PBEsol run on NiLa (space group No. 11) finished: DOS within ~0.4 eV of E_F = 0.846 states/eV per atom
HSE06 run on In7N3As3Sb (space group No. 44), -2.4% uniaxial strain along [001], other dimensions held finished: DOS within ~0.4 eV of E_F = 0.077 states/eV per atom, elastic strain energy = 3.891 meV atom⁻¹, σ (uniaxial, tension positive) = -2.187 GPa
PBEsol run on Al3RhTa2 (space group No. 194) finished: DOS within ~0.4 eV of E_F = 0.571 states/eV per atom, Voigt–Reuss–Hill shear modulus = 109.8 GPa, E_Hill = 275.7 GPa, single-crystal elastic constant C11 = 322.9 GPa, single-crystal elastic constant C12 = 100.9 GPa, single-crystal elastic constant C13 = 127.7 GPa
PBEsol run on Pt2Hf (space group No. 69) finished: DOS within ~0.4 eV of E_F = 0.650 states/eV per atom